Simulation summary

[HSE06] β-Ga2O3, pair made of Li substituting for Ga and Al substituting for Ga (Li_{Ga}–Al_{Ga}), charge -1, spin 1/2, on the Ga site with 4 O at a mean 1.84 Å and the Ga site with 6 O at a mean 2.00 Å, about C1 symmetry, nucleus: Ga with 6 O at 1.84 to 2.15 Å, 4.28 Å from the atom with the most spin (remark: the isotropic part lacks core polarization): ⁶⁹Ga principal hyperfine coupling constant (smallest in magnitude) = -2.71 MHz, middle principal value of A(⁶⁹Ga) by magnitude = -3.23 MHz, largest-magnitude principal value of the ⁶⁹Ga hyperfine tensor = -3.47 MHz
[r2SCAN] a-InGaZnO (In:Ga:Zn = 4:1:1), O atom (bonded to 2 In and 2 Zn; 3.33 Å from the defect) at interstitial H (charge +1; as a hydroxyl; nearest metals In at 2.5 Å, Zn at 2.5 Å, In at 2.6 Å, In at 2.8 Å and In at 3.0 Å) (remark: such values missed their lab check; a learned potential made the glass): oxygen-17 quadrupolar coupling C_Q = 2.87 MHz, quadrupolar asymmetry parameter ηQ = 0.33
[HSE06] zircon (O4SiZr), pair made of P substituting for Si and Al substituting for Si (P_{Si}–Al_{Si}), charge +1, spin 1/2, about Cs symmetry, nucleus: P with 4 O at 1.54 Å, part of the defect, 5.24 Å from the atom with the most spin: atomic spin population (Voronoi partitioning) = 0.000 electrons
[a mean-field microkinetic model on rev-vdW-DF2 (worse than guessing on published processes)] thermal ALD of NiAl on Al/Ni-terminated NiAl(110) from NiCp(NO), then Al(N(CH3)2)3, then H2, doses: 10 Pa for 2 s then 100 Pa for 10 s then 100 Pa for 10 s, with 5 s purges (remark: this model missed its lab check; the model has no sink for the precursor's carbon, so any that stays limits growth; saturation is unsure, as dense layers rebuild the surface; no growth of NiAl, with solid Al2O3 favoured; that may be false, as this functional puts deposition too far uphill; the co-reactant alone keeps depositing its own metal): net per-cycle Al growth at 400 °C = 0.082 atoms/nm², net per-cycle Ni growth at 400 °C = 0.056 atoms/nm²
[r2SCAN] N on O's site in amorphous Ga-Zn oxide (Ga:Zn = 1:2), at an O site originally bonded to Ga at 1.86 Å, Ga at 1.88 Å, Zn at 1.96 Å (remark: a learned potential made the glass; not checked against measurements, and a related check on crystals missed; a single hole may be bound too weakly; one site in one model): effective Hubbard correlation energy U of the defect = 0.63 eV
[r²SCAN+rVV10] a single Zn adatom on bare α-Al2O3(0001): nearest-neighbor O distance at the saddle point of the minimum-barrier hop = 2.65 Å, height above the topmost atom of the clean surface at the saddle point of the lowest-barrier hop = 2.20 Å, atoms-in-molecules (AIM) charge at the saddle point of the minimum-barrier hop = 0.04 e, abs(μ_spin) on the adatom (Hirshfeld, easiest-hop saddle) = 0.00 Bohr magnetons
[rev-vdW-DF2] bare Mo(110), band of the symmetric C-H stretch of CH2 bonded to C and three Mo (one mode per cell) at the reacting site after the step ZnEt2 → ZnEt* + Et*, 1.1 nm² cell (remark: not checked against measurements; the product may have lower forms): IR band intensity per simulation cell (electric field along the surface normal) = 0.1 km/mol
[ωB97M-V//r²SCAN+rVV10] clean zincblende ZnS(110), etch step (*F)(*S)(*SH)ZnF → the surface without it + ZnF2(g) (ZnF2 leaving; once the site has reacted with 2 HF), lateral cell area of 1.22 nm² (remark: not checked against measurements; no saddle was found): E_act = 1.55 eV
[HSE06] a regular O atom (as a self-trapping site) near the interface of amorphous HfO2 on amorphous SiO2, 1.1 Å into the amorphous HfO2 from interface 1, at a site bonded to 2 Hf (remark: one site in one model; shallow levels aren't counted): lowest-formation-energy charge state with the Fermi level at the valence band edge of amorphous HfO2 = 2 e, thermodynamically stable charge state for EF at the a-HfO2 CBM = 0.00 e
[LAK ΔSCF on r²SCAN geometries] amorphous In-Ga-O with In:Ga = 1:1, O atom (of a hydroxyl; neighbours Ga at 2.03 Å (which has 5 O), Ga at 2.10 Å (5 O), In at 2.31 Å (6 O); H at 0.971 Å; 0.97 Å from the defect) at interstitial H (charge +1; as a hydroxyl; nearest metals Ga at 2.5 Å, In at 2.6 Å, Ga at 2.6 Å, Ga at 2.7 Å and In at 2.8 Å) (remark: a learned potential made the glass; includes a lasting rearrangement of the glass; without the cell's charged background, about 0.2 eV higher per unit of positive charge): oxygen 1s core-level binding energy minus its mean value in the film without defects = 1.59 eV
[rev-vdW-DF2] β-Si3N4(0001) surface terminated with 6.0 NH2 and 6.0 NH per nm², band of the Si-N stretch of NH2 bonded to Si (mixed with the motion of the slab's own bonds; the lower in wavenumber of 2 such; one mode per cell) at the reacting site after the step Ru(chd)(CO)3 → Ru(chd)(CO)2* + CO (chd = 1,3-cyclohexadiene), lateral cell size 1.5 nm² (remark: such values missed their lab check in r2SCAN+rVV10; the product may have lower forms): harmonic frequency = 779 cm-1
[LDA + Kubo-Greenwood on PBEsol geometries] TiSi [Pnma], antisite disorder, long-range order parameter 0.90, where 1 is ordered and 0 random, begun with parallel moments, atoms at rest, averaged over directions, two spin channels in parallel (remark: not checked against measurements; spin mixing could raise it; may be somewhat high, as the method gives the perfect crystal a resistivity too; the host has few or slow carriers, so it may be off severalfold; relaxed without spin): ρ0 = 168 μΩ-cm
[HSE06] Cu2O [Pn-3m], interstitial H (H_{i}), total magnetic moment 0 μB for q = +1 and 1 μB for q = 0, metastable configuration at q = +1: mass-weighted displacement ΔQ between charge states +1 and 0 = 1.64 amu^½ Å, largest atomic displacement between the +1 and 0 charge states = 0.06 Å
[rev-vdW-DF2] the reaction SiBr4* → SiBr3* + Br* on Si-terminated Mo5Si3(110): Si-Br bond length in the transition state (breaking bond) = 2.60 Å, TS imaginary mode frequency with a frozen slab (absolute value) = 46 cm-1, Q_ads^TS (Bader, net) = -0.39 e, ΔZPE‡ (forward) = -0.03 eV
[RPBE] Ru [P6_3/mmc], ordered alloy formed by replacing 1 out of every 16 Ru atoms with Mo, Ru15Mo (P-6m2), uncharged cell: average lattice constant a (per host unit cell) = 2.741 Å, mean cell parameter c, normalised to the host cell = 4.328 Å
[PBEsol] rutile cell of 16 TiO2 formula units with 1 Ti replaced with Gd and 1 H inserted interstitially, lowest-energy configuration found, relaxed to zero stress, space group P1, ideal rutile axes with a ≤ b, single domain at 0 K and constant strain (remark: the same calculation in r2SCAN+rVV10 missed its lab check; the rutile cell can't hold a distortion that may lower it; the cell is polar, so this may be a frozen ferroelectric's response; undoped rutile TiO2 comes out much too soft): orientationally averaged static dielectric constant = 196, static εr (E ∥ a) = 141, static κ along the b axis = 183, c-axis static dielectric constant = 263
[PW6B95-D3(BJ)//ωB97X-D3(BJ)] gas-phase protolysis MoCp2Cl2 + HI → MoCpCl2I + CpH (remark: the same calculation in ωB97M-V missed its lab check on activation energies): ΔHTS (298 K, singlet, step 1 of 2, vs. separated reactants) = 89.4 kJ mol⁻¹
[LAK on r²SCAN geometries] a-InGaZnO (In:Ga:Zn = 1:4:1), O atom (bonded to 1 In and 2 Ga; 3.85 Å from the defect) at an O vacancy (charge +2; the missing O was bonded to 2 Ga and 1 Zn; nearest metals Ga at 1.9 Å, Zn at 2.1 Å, Ga at 2.6 Å, Ga at 3.4 Å and Ga at 3.4 Å) (remark: such values missed their lab check; a learned potential made the glass; includes a lasting rearrangement of the glass): oxygen-17 quadrupolar coupling C_Q = 4.47 MHz
[optB88-vdW on rev-vdW-DF2 geometries] pristine (111) facet of Ni, ordered monolayer of the carboxylic acid C13H23F3O2 (R-COOH → RCOO* + ½ H2, R = 12,12,12-trifluorododecyl), 1-molecule cell, 4.81 molecules/nm² (remark: not checked against measurements; noisy by about 0.05 eV): φ (uncoated substrate) = 5.39 eV
[LDA] GaN (wurtzite), Li content 16.7% and Ta content 16.7% of cation sites, σ = 0, single SQS configuration, Ga32Li8Ta8N48 (remark: not checked against measurements; the gap is narrow, which makes responses unsure; functionals disagree widely): thickness-mode electromechanical coupling coefficient kt² = 7.2 %
[PBE0-D3(BJ)/SMD//B3LYP-D4] HCl-mediated splitting of the Sc–O bond in the Sc(OH)2(H2O)-OSi(OH)3 cluster model of scandium silicate in aqueous media, with 3 extra waters treated explicitly, 1 mol L⁻¹ preassembled etchant, metal first coordinates the incoming group (remark: this method missed its lab check; includes the metal's uptake of water; the metal may hold too few waters; forms with a further bridge, which can be much lower, were left out): G(product complex) − G(separated reactants) at 25 °C = -62.5 kJ mol⁻¹
[r²SCAN with semicore states] amorphous In-Ga-Zn oxide (In:Ga:Zn = 2:1:3), O atom (bonded to 1 In and 3 Zn at 1.94 to 2.21 Å), defect-free, quenched sample 7 (remark: such values missed their lab check; a learned potential made the glass): oxygen-17 quadrupolar coupling C_Q = -2.04 MHz
[r²SCAN ΔSCF on r²SCAN+rVV10 geometries] α-cristobalite SiO2(101) with 4.9 single silanols per nm², Sb atom (in C6H18ClInSbSi2; bonded to 2 Si and In) of the adsorbed product of the step O-InCl2* + Sb(SiMe3)3 → O-InCl(Sb(SiMe3)2)* + SiMe3Cl (earlier: InCl3 monomer binds at O-H and loses Cl as HCl), coverage 0.61 per nm² (remark: its lab check passed, but had no case like this; its calibration, in a metal, may not carry over; the product may have lower forms; less sure, as electrons probably drifted into a level that the hole pulls down): EB(Sb 3d5/2) (adsorbate-free surface E_vac = 0, calibrated to one experimental line) = 533.57 eV
[B2GP-PLYP-D3(BJ)//ωB97X-D3(BJ)] gas-phase dissociation Mn(OH)(hfac) → Mn(hfac) + OH, hfac: hexafluoroacetylacetonato (remark: not checked against measurements): 0 K bond dissociation energy = 4.30 eV
[optB88-vdW//rev-vdW-DF2] reaction Al(Me-amd)Cl* → AlCl* + Me-amd* on Al-terminated Ni2Al3(10-11), Me-amd: N,N'-dimethylacetamidinate (remark: the same calculation in rev-vdW-DF2 missed its lab check): activation energy (Ea) relative to the adsorbed reactant state = 0.81 eV
[TASK on r²SCAN geometries] α-Ga2O3 (R-3c) containing 2.6×10²¹ cm⁻³ substitutional Ce on Ga sites (6.25% site fraction), neutral dopants in a periodic supercell, undoped r2SCAN lattice parameters, without SOC (remark: not checked against measurements; dopant states pin the Fermi level, so the carrier count is an estimate): doping-induced shift of the lowest majority-spin CBM sublevel = 0.211 eV, spectral weight carried by the lowest component of the split majority-spin conduction band edge = 78 %, shift of the second-lowest majority-spin component of the split CBM relative to the undoped CBM = 0.467 eV, spectral weight of the second-lowest CBM-derived level (majority spin) = 8 %
[HSE06] Al3As4In [P-43m], P substituting for In (P_{In}), ordered alloy, elemental reference states for all atomic chemical potentials (remark: not checked against measurements): formation energy with the Fermi level at midgap = 2.51 eV, thermodynamically stable charge state at EF = E_VBM + Eg/2 = 1 e, formation energy at the VBM for charge state +2 = 0.56 eV, formation energy at the VBM for charge state +1 = 1.44 eV, formation energy at the VBM for charge state 0 = 2.68 eV, formation energy at the VBM for charge state -1 = 4.48 eV
[harmonic transition-state theory on rev-vdW-DF2] the reaction Cu(CH3NC(CH3)NCH2)* → Cu* + CH3NC(CH3)NCH2* on Al/Cu-terminated η2-CuAl(001) (axes b < c < a) (remark: this method missed its lab check on barriers): log₁₀ of the forward rate constant kf (s⁻¹) at 200 °C = 6.2, log₁₀ of the forward rate constant kf (s⁻¹) at 300 °C = 7.4, log₁₀ of the forward rate constant kf (s⁻¹) at 400 °C = 8.2, common logarithm of the rate constant of the back reaction in s⁻¹ per site, at 300 °C and unit coverages = 5.7
[TASK on r²SCAN geometries] BP (space group F-43m) doped with S to 1.3×10²¹ cm⁻³ (3.12% substitution of P), neutral dopants in a periodic supercell, undoped r2SCAN lattice parameters, without SOC (remark: not checked against measurements): n/ND = 1
[LAK with a full core hole on r²SCAN geometries] amorphous In-Ga-O with In:Ga = 2:1, O atom (neighbours Ga at 1.84 Å (which has 5 O), In at 2.06 Å (7 O), In at 2.13 Å (6 O)), pristine, quenched model 2, 1 eV broadening, energies calibrated against the measured ZnO peak (remark: not checked against measurements; a learned potential made the glass): cross section at the 1st of 5 maxima in the O K-edge NEXAFS spectrum = 0.85 Mb, σ_abs at O K-edge peak 2 of 5 = 0.73 Mb, maximum cross-section of the 3rd of 5 peaks in the O K-edge absorption spectrum = 0.66 Mb, oxygen K-edge X-ray absorption cross section at peak 4 of 5 = 0.68 Mb, oxygen K-edge X-ray absorption cross section at peak 5 of 5 = 0.45 Mb
[r2SCAN] near-interface oxygen vacancy in a-La2O3/a-SiO2, mixed La/Si coordination (2 La, 1 Si), 0.5 Å inside a-La2O3 from interface 1, EF at the top of the a-La2O3 valence band, μ set by molecular O2 (remark: one site in one model; not checked against measurements): E_form(q = 0) = 5.68 eV
[r²SCAN+rVV10] chlorinated rutile TiO2(110), with 2.6 terminal Cl and 2.6 bridging Cl per nm², O atom (bonded to Ru, and to Ti of the surface; one of 2 alike) of intact adsorbed RuO4, surface coverage 0.87 nm⁻²: bonded O–Ru distance = 1.71 Å, d(O–Ti_surf) = 2.28 Å, height z (z = 0 at the top heavy atom of the adsorbate-free surface) = -0.4 Å